Task: estimate the MACE-MPA-0 (machine-learned potential) result for LaAsO₃ (R3m).
Answer: lowest optical phonon frequency at Γ (imaginary shown as negative) 109.2 cm-1

Task: estimate the hybrid DFT (HSE06) result for Ca₂MoO₅ (C2) (-0.75% equibiaxial strain in (001)).
Answer: atomic volume 15.0 A^3/atom

Q: What does DFT (PBEsol) give for RbLiHfF₆ (P312)?
A: The Hill-averaged shear modulus GH is 11.89 GPa, the isotropic Young's modulus in the Voigt–Reuss–Hill (VRH) scheme is 31.02 GPa, the C11 is 48.10 GPa, the C12 is 21.80 GPa and the C13 is 16.53 GPa.

Task: estimate the hybrid DFT (HSE06) result for Ag₆ZnGa (P4/mmm).
Answer: enthalpy of formation -0.02 eV/atom

Q: What does DFT (r2SCAN) give for SnReTe₄ (C2/m) (remark: doubtful: it includes the strain energy of another functional's geometry)?
A: The enthalpy of formation is 0.01 eV/atom.

Q: What does revM11 give for CuGe₂P₃ (Cc)?
A: The theoretical band gap is 4.70 eV.
In experiments on CuGe2P3 (phase not stated), the band gap is 0.9 eV (298 K).

Task: estimate the DFT (r2SCAN) result for In2BPAs2 (Imm2).
Answer: theoretical band gap 0.00 eV

Q: What does hybrid DFT (HSE06) give for K₂SI₃Br₃ (Fmm2) (+1.6% equibiaxial strain in (001))?
A: The lattice constant a is 10.89 Å, the b-axis lattice constant is 11.17 Å, the lattice parameter c is 10.78 Å, the crystal density is 3.702 g/cm^3, the mean NN distance is 2.852 Å and the minimum first-shell coordination distance d_min of I is 2.648 Å.

Q: What does SOGGA give for Sc₆FeAl₂ (P6̄2m)?
A: The average DOS within approximately ±0.2 eV of the Fermi level is 1.241 states/eV per atom.

Task: estimate the MACE-MPA-0 (machine-learned potential) result for In₆AlGaAs₈ (Amm2) (remark: without LO-TO splitting).
Answer: highest-frequency Γ mode without LO–TO splitting 326 cm-1

Q: What does DFT (PBEsol) give for WTiSe₄ (Cmmm)?
A: The average DOS within approximately ±0.2 eV of the Fermi level is 0.706 states/eV per atom.

Q: What does DFT (PBEsol) give for MoCo₅ (Cmmm) (+1.5% equibiaxial strain in (100))?
A: The average DOS within approximately ±0.2 eV of the Fermi level is 1.319 states/eV per atom, the near-EF spin polarization is -25.66 %, the largest single-site spin moment (m_max) is 1.125 μB, the strain energy is 4.557 meV per atom and the mean biaxial stress (tension positive) is 4.466 GPa.

Task: estimate the rev-vdW-DF2 result for B11 TiAg (P4/nmm) (-1.6% [110] uniaxial strain) (remark: doubtful).
Answer: average DOS within approximately ±0.2 eV of the Fermi level 0.560 states/eV per atom and average vF 3.108 10⁵ m/s

Q: What does hybrid DFT (HSE06) give for InAl3Sb3As (P3m1) (+1% biaxial strain in the (11-20) plane)?
A: The theoretical minimum direct band gap is 0.289 eV, the strain energy is 2.440 meV per atom and the mean biaxial stress (tension positive) is 1.177 GPa.

Q: What does MACE-MPA-0 (machine-learned potential) give for Hf4VRuN4 (Cm)?
A: The lowest optical phonon frequency at Γ (imaginary shown as negative) is 75.84 cm-1.

Task: estimate the r2SCAN+rVV10 result for ZrNbI6 (P-31m) (remark: doubtful: a missing or small moment may come from starting with too little spin, or none).
Answer: average DOS within approximately ±0.2 eV of the Fermi level 0.919 states/eV per atom

Task: estimate the DFT (r2SCAN) result for NiCu9 (Cm) (-3% uniaxial strain along [001]).
Answer: average DOS within approximately ±0.2 eV of the Fermi level 0.356 states/eV per atom, strain energy 4.196 meV per atom and σ (uniaxial, tension positive) -3.625 GPa

Q: What does DFT (PBEsol) give for VW₃O₈ (Immm)?
A: The net spin moment is 0.05 Bohr magnetons per atom.

Q: What does OFR2 give for Hf₄Sb₂AsP (P3̄m1)?
A: The atomic volume is 20.7 A^3/atom.

Task: estimate the DFT (PBEsol) result for MgBe3Se4 (P-43m) (-1.5% biaxial strain in the (001) plane).
Answer: electron effective mass 0.41 m₀

Task: estimate the DFT (r2SCAN) result for InSnSb (I4mm).
Answer: bulk modulus 28 GPa

Q: What does DFT (PBEsol) give for NaCd₂InS₄ (Pmm2)?
A: The crystal density is 3.975 g/cm^3 and the mean NN distance is 2.468 Å.

Task: estimate the PET-OMat-S (machine-learned potential) result for Zr2TiWSi4 (Pm) (+1.5% biaxial strain in the (001) plane).
Answer: atomic volume 16.3 A^3/atom

Task: estimate the hybrid DFT (HSE06) result for Cs₂YInI₆ (P4/mmm).
Answer: theoretical band gap 0.00 eV

Q: What does DFT (r2SCAN) give for Y₅Cu₄Ga (P4/mmm) ([001] axis strained by +2.4%, remaining dimensions unchanged) (remark: doubtful)?
A: The strain energy is 4.674 meV per atom.

Q: What does PET-OMAD-S (machine-learned potential) give for Na₂LiWO₃H₃ (R3)?
A: The Hill-averaged shear modulus GH is 19.49 GPa, the isotropic Young's modulus in the Voigt–Reuss–Hill (VRH) scheme is 49.48 GPa, the C11 is 76.75 GPa, the C12 is 27.53 GPa, the C13 is 17.47 GPa and the C33 is 52.32 GPa.

Q: What does BLYP give for Ca₂N₂I (C2/c)?
A: The average DOS within approximately ±0.2 eV of the Fermi level is 0.403 states/eV per atom.

Q: What does MACE-MPA-0 (machine-learned potential) give for Mo5Re (C2/m)?
A: The lowest optical phonon frequency at Γ (imaginary shown as negative) is 96.73 cm-1.

Task: estimate the MACE-MPA-0 (machine-learned potential) result for fluorite-type SiO₂.
Answer: energy relative to the C2/m phase 924.4 meV per atom

Task: estimate the r2SCAN+D3(BJ) result for C₅H₈BrIN₂OSe (P1̄).
Answer: Hill-averaged shear modulus GH 5.57 GPa, isotropic Young's modulus in the Voigt–Reuss–Hill (VRH) scheme 14.54 GPa and νH 0.305

Q: What does MACE-MPA-0+D3(BJ) (machine-learned potential) give for HfZrO₄ (I4₁/a)?
A: The energy relative to the I41/amd phase is -24.67 meV per atom.

Q: What does WC give for VFeCoRh (Pmmm)?
A: The average DOS within approximately ±0.2 eV of the Fermi level is 0.837 states/eV per atom, the average vF is 3.381 10⁵ m/s, the near-EF spin polarization is -10.27 % and the largest single-site spin moment (m_max) is 1.555 μB.